DFT results

compound & case & method & remark & result \\
\hline
isolated system of one neutral aluminum atom and one neutral tellurium atom & lowest potential curve found, separated-atom asymptote set to zero & scalar-relativistic ωB97M-V & not checked against measurements & interatomic potential at 0.5 Å 1278.4 eV; interatomic potential at 0.6 Å 755.1 eV; interatomic potential at 0.7 Å 467.1 eV; interatomic potential at 0.8 Å 286.4 eV; interatomic potential at 0.9 Å 178.4 eV; interatomic potential at 1 Å 114.7 eV \\
an isolated pair of neutral Be and W atoms & lowest electronic state found, relative to the separate atoms & scalar-relativistic MP2 & not checked against measurements; lacks spin-orbit coupling, which matters here & interatomic potential at 2.2 Å -1.170 eV \\
isolated system of one neutral silicon atom and one neutral barium atom & lowest potential curve found, separated-atom asymptote set to zero & scalar-relativistic Hartree-Fock & not checked against measurements & interatomic potential at 2 Å 4.130 eV; interatomic potential at 2.2 Å 2.138 eV; interatomic potential at 2.4 Å 0.504 eV \\
isolated system of one neutral vanadium atom and one neutral bromine atom & lowest potential curve found, separated-atom asymptote set to zero & scalar-relativistic Hartree-Fock & not checked against measurements & interatomic potential at 2 Å -0.979 eV \\
an isolated pair of neutral Ag and Pt atoms & lowest electronic state found, relative to the separate atoms & scalar-relativistic MP2 & not checked against measurements; lacks spin-orbit coupling, which matters here & interatomic potential at 1.1 Å 178.7 eV; interatomic potential at 1.2 Å 115.2 eV; interatomic potential at 1.3 Å 74.15 eV; interatomic potential at 1.4 Å 46.84 eV; interatomic potential at 1.5 Å 29.43 eV; interatomic potential at 1.6 Å 17.80 eV \\
isolated system of one neutral boron atom and one neutral scandium atom & lowest potential curve found, separated-atom asymptote set to zero & scalar-relativistic ωB97M-V & not checked against measurements & interatomic potential at 0.8 Å 60.15 eV; interatomic potential at 0.9 Å 34.57 eV; interatomic potential at 1 Å 20.04 eV; interatomic potential at 1.1 Å 11.89 eV; interatomic potential at 1.2 Å 7.243 eV; interatomic potential at 1.3 Å 4.423 eV \\
isolated system of one neutral arsenic atom and one neutral cesium atom & lowest potential curve found, separated-atom asymptote set to zero & scalar-relativistic r²SCAN & not checked against measurements & interatomic potential at 0.7 Å 881.7 eV; interatomic potential at 0.8 Å 536.0 eV; interatomic potential at 0.9 Å 334.2 eV; interatomic potential at 1 Å 217.0 eV; interatomic potential at 1.1 Å 145.6 eV; interatomic potential at 1.2 Å 99.44 eV \\
isolated system of one neutral iron atom and one neutral iridium atom & lowest potential curve found, separated-atom asymptote set to zero & scalar-relativistic MP2 & not checked against measurements; lacks spin-orbit coupling, which matters here; far from CCSD(T), as second order isn't enough & interatomic potential at 1.3 Å 24.76 eV; interatomic potential at 1.4 Å 12.33 eV; interatomic potential at 1.5 Å 5.403 eV \\